Simulation summary

A neutral Tl vacancy (site 1 of 3) in Sr5Tl3 (space group Fmmm) (32-atom cell) was studied in AM05, where its D(E) averaged from about 0.4 eV below to about 0.4 eV above EF equals 1.059 states/eV per atom.